Simulation summary

Calculations on orthorhombic SiGe2 in C2221 with HSE06 hybrid DFT (remark: doubtful: it includes the strain energy of another functional's geometry) yield a mixing enthalpy (reference states: Ge and Si, both in space group P43212) of 24.89 meV per atom.